Calculated properties

PBE predicts that a (010) film of TiSi (about 8 Å thick, with W for the outermost Ti) has a density of states within about 0.2 eV of the Fermi energy of 0.684 states/eV per atom.

LDA gives the TaNbW2 (001) surface (#15) (d_slab = 4.6 Å) a density of states within about 0.2 eV of the Fermi energy of 1.307 states/eV per atom.

vdW-DF-cx predicts that Ti3CN2 (#164) has a density of states within about 0.2 eV of the Fermi energy of 0.388 states/eV per atom.

PBE predicts that a (110) film of triiron aluminide (~8 Å thick) has a density of states within about 0.2 eV of the Fermi energy of 0.985 states/eV per atom, an electron spin polarization in an energy window around EF of -45.71 % and a max. atomic spin moment ms of 2.482 μ_B.

optB88-vdW gives L12 Pt3Zn a density of states within about 0.2 eV of the Fermi energy of 0.821 states/eV per atom and a mean Fermi velocity ⟨vF⟩ of 4.649 10⁵ m/s.

PBE predicts that the TiNbGe2 (010) surface (#65) (d_slab = 4.7 Å) has a density of states within about 0.2 eV of the Fermi energy of 0.680 states/eV per atom.

r²SCAN+rVV10 predicts that the RuNi3N (010) surface (#12) (d_slab = 5.9 Å) has a density of states within about 0.2 eV of the Fermi energy of 1.172 states/eV per atom.

PBE predicts that the TaNbCTe (100) surface (#44) (d_slab = 4.8 Å) has a density of states within about 0.2 eV of the Fermi energy of 0.848 states/eV per atom.

PBEsol gives the (001) surface of Pt2Ni3 (C2/m) (8.3 Å film) a density of states within about 0.2 eV of the Fermi energy of 1.656 states/eV per atom, an electron spin polarization in an energy window around EF of -56.38 % and a max. atomic spin moment ms of 0.773 μ_B.

PBEsol predicts that the B2 PdAl (110) surface (d_slab = 8.6 Å) has a density of states within about 0.2 eV of the Fermi energy of 0.397 states/eV per atom.

PBEsol gives the CdNiSe2 (11-20) surface (#160) (d_slab = 8.2 Å) a density of states within about 0.2 eV of the Fermi energy of 0.779 states/eV per atom, an electron spin polarization in an energy window around EF of 10.90 % and a max. atomic spin moment ms of 0.310 μ_B.

LDA predicts that the RhCo (001) surface (#12) (d_slab = 15.8 Å) has a density of states within about 0.2 eV of the Fermi energy of 1.552 states/eV per atom, an electron spin polarization in an energy window around EF of -3.15 % and a max. atomic spin moment ms of 1.747 μ_B.

PBE gives the SiNb2N3 (10-10) surface (#164) (d_slab = 9.9 Å) a density of states within about 0.2 eV of the Fermi energy of 0.470 states/eV per atom.

r2SCAN predicts that the NiCuAl2 (010) surface (#8) (d_slab = 4.4 Å) (remark: doubtful) has a density of states within about 0.2 eV of the Fermi energy of 0.424 states/eV per atom.

PBEsol predicts that AlB2-type scandium diboride (#191) has a density of states within about 0.2 eV of the Fermi energy of 0.306 states/eV per atom and a mean Fermi velocity ⟨vF⟩ of 6.089 10⁵ m/s.

BLYP predicts that the orthorhombic ruthenium diboride (100) surface (d_slab = 8.6 Å) has a density of states within about 0.2 eV of the Fermi energy of 0.296 states/eV per atom.

PBE+D4 gives the TeSe (110) surface (#123) (d_slab = 11.6 Å) a density of states within about 0.2 eV of the Fermi energy of 0.527 states/eV per atom.

PBEsol predicts that the CoAgSn2 (100) surface (#31) (d_slab = 7.8 Å) has a density of states within about 0.2 eV of the Fermi energy of 0.738 states/eV per atom.

AM05 gives SrAg2 (Imma) a density of states within about 0.2 eV of the Fermi energy of 0.361 states/eV per atom.

WC predicts that the Si2CGe (11-20) surface (#160) (d_slab = 6.9 Å) has a density of states within about 0.2 eV of the Fermi energy of 0.290 states/eV per atom.

LDA predicts that the ScAg2 (001) surface (#139) (d_slab = 4.5 Å) has a density of states within about 0.2 eV of the Fermi energy of 0.838 states/eV per atom.

PBEsol gives a (110) film of gallium bismuthide (~13 Å thick) (remark: doubtful) a density of states within about 0.2 eV of the Fermi energy of 0.052 states/eV per atom.

LDA predicts that a sheet of VSnS2Se2 (#6) (1-layer) has a density of states within about 0.2 eV of the Fermi energy of 0.477 states/eV per atom, an electron spin polarization in an energy window around EF of 36.18 % and a max. atomic spin moment ms of 0.772 μ_B.

PBE predicts that the antifluorite dirhodium phosphide (111) surface (d_slab = 9.5 Å) has a density of states within about 0.2 eV of the Fermi energy of 0.434 states/eV per atom.